Calculated properties

Task: estimate the r2SCAN ΔSCF result for the nearest metal to an H on metal at an O vacancy holding two H (charge 0) in amorphous oxide with a metal composition of In:Ga:Zn = 3:1:1 (remark: not checked against measurements; a learned potential made the glass; some sites aren't minima in HSE06).
Answer: site-averaged In 3d CLS (6 In sites, site BE minus mean In BE in the defect-free film) 0.11 eV, In 3d BE shift vs. the defect-free film's In mean (lowest of 6 In sites) -0.47 eV, highest In 3d core-level shift among 6 In sites, relative to the mean In 3d binding energy of the defect-free film 0.49 eV and 1-sigma scatter of the In 3d core-electron binding energy shift (ΔCEBE) across 6 sites where the atom concerned is indium 0.36 eV

Q: What does HSE06 ΔSCF give for an In atom (bonded to 4 O at 2.12 to 2.16 Å and 1 S at 2.55 Å; bonded to the added S; 0.7 Å into the amorphous Al2O3 from the interface) at an O vacancy with added S (charge 0; 1.6 Å into the amorphous InGaZnO4 from the interface) in a stack of amorphous Al2O3/amorphous InGaZnO4 heterostructure (remark: atoms' shifts narrowly missed their lab check; one small model of the interface)?
A: The In 3d core-level shift (CLS) referenced to the same atom in the defect-free cell is 0.00 eV.

Q: What does r2SCAN ΔSCF on HSE06 geometries give for an In atom (bonded to 6 O at 2.09 to 2.21 Å; 3.2 Å from the defect's centre; 2.2 Å into the amorphous In2O3 from the interface) at an In vacancy with added 3 H (charge +2; 3.5 Å into the amorphous In2O3 from the interface) in a stack of amorphous HfO2 on amorphous In2O3 (remark: atoms' shifts narrowly missed their lab check; one small model of the interface; includes a wider rearrangement of the stack)?
A: The indium 3d binding energy minus its average over the interior of the amorphous In2O3 lacking the defect is -0.13 eV.

Q: What does LAK ΔSCF on r2SCAN geometries give for an In atom (with a share of the trapped electrons; neighbours O at 2.13, 2.15, 2.18 and 2.20 Å; nearest metal In at 2.81 Å; 4.08 Å from the defect) at interstitial H (charge -1; as a hydroxyl; nearest metals In at 2.4 Å, In at 2.5 Å, In at 2.6 Å, Zn at 2.6 Å and In at 2.9 Å) in non-crystalline In-Zn oxide of metal composition In:Zn = 2:1 (remark: not checked against measurements; a learned potential made the glass; the structure isn't a minimum in HSE06; it may ionize in a larger cell; metals trap two of the electrons, and in HSE06 such forms are almost never as stable as charge +1; includes a lasting rearrangement of the glass; without the cell's charged background, about 0.2 eV higher per unit of positive charge)?
A: The In 3d core-level shift (CLS) from the mean In binding energy in the pristine film is -0.58 eV.

Q: What does r2SCAN ΔSCF give for an In atom (with a share of the trapped electrons; neighbours O at 2.18, 2.24 and 2.31 Å; nearest metal Ga at 3.09 Å; 2.82 Å from the defect) at interstitial H (charge -1; as a hydroxyl; nearest metals Ga at 2.3 Å, In at 2.4 Å, In at 2.5 Å, In at 2.7 Å and In at 2.8 Å) in amorphous In-Ga oxide (In:Ga = 2:1) (remark: not checked against measurements; a learned potential made the glass; it may ionize in a larger cell; metals trap two of the electrons, and in HSE06 such forms are almost never as stable as charge +1; without the cell's charged background, about 0.2 eV higher per unit of positive charge)?
A: The In 3d core-level shift (CLS) from the mean In binding energy in the pristine film is -0.71 eV.

Task: estimate the HSE06 ΔSCF on r2SCAN geometries result for an In atom (with a share of the trapped electrons; neighbours O at 2.05, 2.22, 2.23, 2.39 and 2.42 Å; nearest metal In at 2.95 Å; 4.48 Å from the defect) at interstitial H (charge -1; as a hydroxyl; nearest metals Ga at 2.3 Å, In at 2.7 Å, In at 2.8 Å, In at 2.9 Å and In at 3.1 Å) in non-crystalline In-Ga oxide of metal composition In:Ga = 3:1 (remark: not checked against measurements; a learned potential made the glass; metals trap two of the electrons, and in HSE06 such forms are almost never as stable as charge +1; includes a lasting rearrangement of the glass; without the cell's charged background, about 0.2 eV higher per unit of positive charge).
Answer: In 3d core-level shift (CLS) from the mean In binding energy in the pristine film -0.16 eV